First-principles data

r2SCAN+rVV10 run on Br4Zr in P2/c finished: E_f = -1.58 eV/atom [expt.: Br4Zr (cubic, Pa-3): formation enthalpy -759.8 kJ/mol (298 K)]
r2SCAN meta-GGA run on hexagonal YPO4 in P6222 finished: E_f = -3.25 eV/atom
r2SCAN meta-GGA run on AlFeIr2 in Fm-3m finished: E_f = -0.61 eV/atom
r2SCAN meta-GGA run on Mn in R3c finished: E_f = 0.06 eV/atom [expt.: Mn (β, P4332): formation enthalpy 2 kJ/mol (298 K)]